| crystal | symmetry | system | functional | remark | ionization energy [eV] |
|---|---|---|---|---|---|
| ZrBrCl | R3m | sheet, 1 layer | BEEF-vdW | doubtful | 4.47 |
| (100) As3GaIn2 surface | No. 36 | 12.3 Å thick | DFT-r2SCAN | - | 5.16 |